r²SCAN+rVV10//rev-vdW-DF2 predicts that NH2 adsorbed on Mo(110) precovered with 1.7 (Cp) per nm² (1.75 nm² cell) (remark: the same calculation in rev-vdW-DF2 missed its lab check on clean surfaces; the clean surface's cell may differ in width) has a coverage-induced change in adsorption energy from the clean surface (positive if weaker) of 0.08 eV. RPBE//rev-vdW-DF2 predicts that Ru(dmbd)(CO)3 adsorbed on Ru(0001) precovered with 7.5 O per nm² (1.59 nm² cell, dmbd: 2,3-dimethylbutadiene) (remark: the same calculation in rev-vdW-DF2 missed its lab check on clean surfaces; an adsorbed state may be short-lived; a ligand is bound by another atom than usual) has a coverage-induced change in adsorption energy from the clean surface (positive if weaker) of 1.62 eV. r²SCAN+rVV10//rev-vdW-DF2 gives Al(CH3)3 adsorbed on Al-terminated RuAl(100) precovered with 1.2 (EtCp) per nm² (1.61 nm² cell) (remark: the same calculation in rev-vdW-DF2 missed its lab check on clean surfaces; the search may have missed a lower arrangement of the layer; the clean surface's cell may differ in width) a coverage-induced change in adsorption energy from the clean surface (positive if weaker) of 0.25 eV. rev-vdW-DF2 gives Al(CH3)3/NiAl(110) (Al/Ni termination, acac precoverage 1.2 × 10¹⁴ cm⁻²) (1.64 nm² cell, acac: acetylacetonate) (remark: this method missed its lab check on clean surfaces; the clean surface's cell may differ in width) a coverage-induced change in adsorption energy from the clean surface (positive if weaker) of -0.10 eV. r²SCAN+rVV10//rev-vdW-DF2 predicts that Cu(acac) adsorbed on Al-terminated θ-CuAl2(001) precovered with 10.9 O per nm² (1.83 nm² cell, acac: acetylacetonate) (remark: the same calculation in rev-vdW-DF2 missed its lab check on clean surfaces; the surface itself rearranges; a bond is so stretched that an adsorbate may be little more than its pieces; the layer rearranges into a higher form than its reference, and a lower one may exist; an adsorbed state may be short-lived; the layer has a lower arrangement that the search missed; the clean surface's cell may differ in width) has a coverage-induced change in adsorption energy from the clean surface (positive if weaker) of 0.03 eV. rev-vdW-DF2 predicts that H_ad on Cp/Rh(111) with a Cp surface density of 1.3 nm⁻² (1.57 nm² cell) (remark: this method missed its lab check on clean surfaces; the clean surface's cell may differ in width) has a coverage-induced change in adsorption energy from the clean surface (positive if weaker) of 0.00 eV. r²SCAN+rVV10//rev-vdW-DF2 predicts that Co(CO)3(NO) adsorbed on the Si-terminated CoSi2(111) surface pre-covered by 2.7 Co nm⁻² (1.12 nm² cell) (remark: the same calculation in rev-vdW-DF2 missed its lab check on clean surfaces; an adsorbed state may be short-lived; it may split as it lands; it binds differently on the clean surface) has a coverage-induced change in adsorption energy from the clean surface (positive if weaker) of -1.31 eV. rev-vdW-DF2 predicts that adsorbed H2 on Al3Sc(111) (mixed Al/Sc termination, Al precoverage 13.8 nm⁻²) (1.16 nm² cell) (remark: this method missed its lab check on clean surfaces; it binds differently on the clean surface) has a coverage-induced change in adsorption energy from the clean surface (positive if weaker) of 0.23 eV.